r2SCAN + SOC run on C6H15N3O9 in P21 finished: valence spin splitting = 0.00 meV, conduction spin splitting = 0.00 meV
r2SCAN + SOC run on PtS2 in Fd-3m, #227 finished: valence spin splitting = 0.00 meV, valence spin splitting coefficient α = 0.00 eV Å, conduction spin splitting = 0.00 meV, conduction spin splitting coefficient α = 0.00 eV Å
r2SCAN + SOC run on MgV2O6 in P21, #4 finished: valence spin splitting = 0.00 meV, conduction spin splitting = 0.00 meV, conduction spin splitting coefficient α = 0.08 eV Å
r2SCAN + SOC run on TiP2Se6 in Fdd2, #43 finished: valence spin splitting = 18 meV, conduction spin splitting = 8 meV
r2SCAN + SOC run on AgC3O5N5 in P21/c, #14 finished: valence spin splitting = 0.00 meV, valence spin splitting coefficient α = 0.00 eV Å, conduction spin splitting = 0.00 meV, conduction spin splitting coefficient α = 0.00 eV Å
r2SCAN + SOC run on Ac2O2S in P-3m1, #164 finished: valence spin splitting = 0.00 meV, valence spin splitting coefficient α = 0.00 eV Å, conduction spin splitting = 0.00 meV, conduction spin splitting coefficient α = 0.00 eV Å
r2SCAN + SOC run on Na2CaPbBr6 in R3, #146 finished: valence spin splitting = 68 meV, conduction spin splitting = 46 meV, conduction spin splitting coefficient α = 0.20 eV Å
r2SCAN + SOC run on Ba2PdH4 in Pnma, #62 finished: valence spin splitting = 0.00 meV, valence spin splitting coefficient α = 0.00 eV Å, conduction spin splitting = 0.00 meV, conduction spin splitting coefficient α = 0.00 eV Å
r2SCAN + SOC run on C6H6BIO2 in P-1, #2 finished: valence spin splitting = 0.00 meV, valence spin splitting coefficient α = 0.00 eV Å, conduction spin splitting = 0.00 meV, conduction spin splitting coefficient α = 0.00 eV Å
r2SCAN + SOC run on Li2ZnGeO4 in Pmn21, #31 finished: valence spin splitting = 0.00 meV, conduction spin splitting = 0.00 meV
r2SCAN + SOC run on Rb2AsHCl6 in Cm, #8 finished: valence spin splitting = 8 meV, conduction spin splitting = 0.00 meV, conduction spin splitting coefficient α = 0.05 eV Å
r2SCAN + SOC run on Li10PbSi2O10 in C2/m finished: valence spin splitting = 0.00 meV, valence spin splitting coefficient α = 0.00 eV Å, conduction spin splitting = 0.00 meV, conduction spin splitting coefficient α = 0.00 eV Å
r2SCAN + SOC run on CsRbAgAs in P21/m, #11 finished: valence spin splitting = 0.00 meV, valence spin splitting coefficient α = 0.00 eV Å, conduction spin splitting = 0.00 meV, conduction spin splitting coefficient α = 0.00 eV Å
r2SCAN + SOC run on TlCu3Se2 in C2/m, #12 finished: valence spin splitting = 0.00 meV, valence spin splitting coefficient α = 0.00 eV Å, conduction spin splitting = 0.00 meV, conduction spin splitting coefficient α = 0.00 eV Å
r2SCAN + SOC run on Cs2ZnCl4 in Pnma finished: valence spin splitting = 0.00 meV, valence spin splitting coefficient α = 0.00 eV Å, conduction spin splitting = 0.00 meV, conduction spin splitting coefficient α = 0.00 eV Å
r2SCAN + SOC run on C14H14ClNO5 in P21, #4 finished: valence spin splitting = 0.00 meV, conduction spin splitting = 0.00 meV
r2SCAN + SOC run on PbTiO4 in I41md, #109 finished: valence spin splitting = 0.00 meV, conduction spin splitting = 0.00 meV, conduction spin splitting coefficient α = 0.07 eV Å
r2SCAN + SOC run on NaNpTiO6 in P-31c finished: valence spin splitting = 0.00 meV, valence spin splitting coefficient α = 0.00 eV Å, conduction spin splitting = 0.00 meV, conduction spin splitting coefficient α = 0.00 eV Å
r2SCAN + SOC run on TlHg3F7 in C2/m finished: valence spin splitting = 0.00 meV, valence spin splitting coefficient α = 0.00 eV Å, conduction spin splitting = 0.00 meV, conduction spin splitting coefficient α = 0.00 eV Å
r2SCAN + SOC run on CsMoO2Cl3 in Imma finished: valence spin splitting = 0.00 meV, valence spin splitting coefficient α = 0.00 eV Å, conduction spin splitting = 0.00 meV, conduction spin splitting coefficient α = 0.00 eV Å
r2SCAN + SOC run on TlBi2InO6 in R3, #146 finished: valence spin splitting = 13 meV, conduction spin splitting = 95 meV
r2SCAN + SOC run on CaNTe in P21/c, #14 finished: valence spin splitting = 0.00 meV, valence spin splitting coefficient α = 0.00 eV Å, conduction spin splitting = 0.00 meV, conduction spin splitting coefficient α = 0.00 eV Å
r2SCAN + SOC run on Rb2TiPoS2 in Cmcm, #63 finished: valence spin splitting = 0.00 meV, valence spin splitting coefficient α = 0.00 eV Å, conduction spin splitting = 0.00 meV, conduction spin splitting coefficient α = 0.00 eV Å
r2SCAN + SOC run on Cs2Sr(CO3)2 in R-3m, #166 finished: valence spin splitting = 0.00 meV, valence spin splitting coefficient α = 0.00 eV Å, conduction spin splitting = 0.00 meV, conduction spin splitting coefficient α = 0.00 eV Å
r2SCAN + SOC run on C10H16Cl4Se in C2/c, #15 finished: valence spin splitting = 0.00 meV, valence spin splitting coefficient α = 0.00 eV Å, conduction spin splitting = 0.00 meV, conduction spin splitting coefficient α = 0.00 eV Å
r2SCAN + SOC run on LiNbO3-type ZnSnO3 finished: valence spin splitting = 0.00 meV, conduction spin splitting = 0.00 meV
r2SCAN + SOC run on Na3H2Cl in P-3m1, #164 finished: valence spin splitting = 0.00 meV, valence spin splitting coefficient α = 0.00 eV Å, conduction spin splitting = 0.00 meV, conduction spin splitting coefficient α = 0.00 eV Å
r2SCAN + SOC run on C15H11ClO in P-1, #2 finished: valence spin splitting = 0.00 meV, valence spin splitting coefficient α = 0.00 eV Å, conduction spin splitting = 0.00 meV, conduction spin splitting coefficient α = 0.00 eV Å
r2SCAN + SOC run on Sn3I4Br2 in P-3m1, #164 finished: valence spin splitting = 0.00 meV, valence spin splitting coefficient α = 0.00 eV Å, conduction spin splitting = 0.00 meV, conduction spin splitting coefficient α = 0.00 eV Å
r2SCAN + SOC run on Mg2Pt3O8 in C2/m, #12 finished: valence spin splitting = 0.00 meV, valence spin splitting coefficient α = 0.00 eV Å, conduction spin splitting = 0.00 meV, conduction spin splitting coefficient α = 0.00 eV Å
r2SCAN + SOC run on Bi3ScS6 in P21/m, #11 finished: valence spin splitting = 0.00 meV, valence spin splitting coefficient α = 0.00 eV Å, conduction spin splitting = 0.00 meV, conduction spin splitting coefficient α = 0.00 eV Å
r2SCAN + SOC run on Ca4Al6PoO12 in I-43m finished: valence spin splitting = 0.00 meV, conduction spin splitting = 0.00 meV